Computed values

compound  case  theory  remark  intramolecular H–H bond length of the adsorbed species [angstrom]
H2 adsorbed on the Mo(321) surface precovered with 10.8 × 10^14 O atoms/cm²  1.11 nm² cell  rev-vdW-DF2  -  0.76
H2 adsorbed on Ir(111) precovered with 1.9 acac per nm²  1.61 nm² cell, acac: acetylacetonate  rev-vdW-DF2  an adsorbed state may be short-lived  0.76
H2(ads) on (Al,Ni)-terminated NiAl(110) with Cl preadsorbed at 8.5 nm⁻²  0.94 nm² cell  rev-vdW-DF2  -  0.75